Simulation summary

1. (101) surface of α-cristobalite SiO2 with 4.9 Q³ silanols per nm², reaction O-InMe2* + MeNH2 → O-InMe(NHMe)* + CH4 (co-reactant's ligand exchange; following O-H* + InMe3 → O-InMe2* + CH4; the grafted In is bonded to one O and one OH of the surface), simulation box cross-sectional area: 1.63 nm2: r2SCAN+rVV10 (remark: not checked against measurements; includes a rearrangement of the surface) binding energy of the reactant to the surface (negative if bound) -1.05 eV